First-principles data

Task: estimate the LAK on r2SCAN geometries result for an O atom (bonded to 1 In and 2 Zn; to 2 In and 2 Zn without the defect; 2.94 Å from the defect) at an O vacancy holding one H (charge -1; as H on metal; the missing O was bonded to 1 In, 1 Ga and 2 Zn; nearest metals Zn at 1.9 Å, Ga at 1.9 Å, In at 2.3 Å, Zn at 2.4 Å and Ga at 3.5 Å) in low-density amorphous structure of InGaZnO4 at 5.53 grams per cubic centimetre (remark: such values missed their lab check; a learned potential made the glass; it may ionize in a larger cell; metals trap two of the electrons, and in HSE06 such forms are almost never as stable as charge +1).
Answer: quadrupole coupling C_Q of ¹⁷O 4.65 MHz

Q: What does LAK on r2SCAN geometries give for an O atom (bonded to 2 In and 1 Ga; 3.28 Å from the defect) at interstitial H (charge -1; as H on metal; nearest metals In at 1.8 Å, Ga at 2.7 Å, In at 2.8 Å, Ga at 2.9 Å and Ga at 3.1 Å) in indium gallium oxide (amorphous, 1 In per 1 Ga) (remark: such values missed their lab check; a learned potential made the glass; usually not the lowest form at this charge)?
A: The quadrupole coupling C_Q of ¹⁷O is 5.28 MHz.

Task: estimate the LAK on r2SCAN geometries result for an O atom (bonded to 1 In, 1 Ga and 2 Zn; 3.15 Å from the defect) at an O vacancy holding one H (charge -1; as H on metal; the missing O was bonded to 1 In, 1 Ga and 2 Zn; nearest metals Zn at 1.9 Å, Ga at 1.9 Å, Zn at 2.4 Å, In at 3.2 Å and Ga at 3.4 Å) in amorphous indium gallium zinc oxide with an atomic ratio of In:Ga:Zn = 3:1:2 (remark: such values missed their lab check; a learned potential made the glass; it may ionize in a larger cell; metals trap two of the electrons, and in HSE06 such forms are almost never as stable as charge +1).
Answer: quadrupole coupling C_Q of ¹⁷O -2.51 MHz

Q: What does LAK on r2SCAN geometries give for an O atom (bonded to 1 In, 1 Ga and 1 Zn; to 2 In, 1 Ga and 1 Zn without the defect; 3.75 Å from the defect) at an O vacancy (charge 0; the missing O was bonded to 1 In and 2 Ga; nearest metals In at 1.6 Å, Ga at 1.7 Å, Ga at 2.9 Å, In at 3.1 Å and Zn at 3.4 Å) in amorphous indium gallium zinc oxide with an atomic ratio of In:Ga:Zn = 1:2:1 (remark: such values missed their lab check; a learned potential made the glass; includes a lasting rearrangement of the glass; the sign means little, as η is near 1)?
A: The quadrupole coupling C_Q of ¹⁷O is 2.39 MHz.